First-principles data

1. amorphous oxide with a metal composition of In:Ga:Zn = 1:1:4, Ga atom (bonded to 4 O; 3.70 Å from the defect) at an O vacancy (charge 0; the missing O was bonded to 3 Zn; nearest metals Zn at 1.6 Å, Zn at 1.7 Å, Zn at 2.1 Å, Zn at 3.0 Å and Zn at 3.0 Å): HSE06 on r2SCAN geometries (remark: such values missed their lab check; a learned potential made the glass) C_Q (e²qQ/h) of ⁷¹Ga -15.0 MHz
2. HfO2 (Pca21), C on O's site next to interstitial H, charge 0, spin 1/2, on the O site with 3 Hf at a mean 2.10 Å, about C1 symmetry, nucleus: Hf with 6 O at 2.04 to 2.22 Å, 1 C at 2.29 Å and 1 H at 2.47 Å, 2.29 Å from the atom with the most spin: HSE06 (remark: this charge is never the stable one; the electron may be partly the host's own; the isotropic part lacks core polarization) ¹⁷⁷Hf HFC principal value Aii (lowest in magnitude) 99.8 MHz, ¹⁷⁷Hf A-tensor eigenvalue of intermediate magnitude 101 MHz, largest-magnitude principal value of the ¹⁷⁷Hf hyperfine tensor 144 MHz